First-principles data

According to DD-PBE0, O interstitial in amorphous In-Ga-Zn-O (In:Ga:Zn = 3:2:1) (remark: a learned potential made the glass; not checked against measurements, and a related check on crystals missed) has a standard deviation over sites of the transition level (0/-2) of 0.20 eV and a standard deviation over sites of the transition level above valence band (0/-2) of 0.20 eV.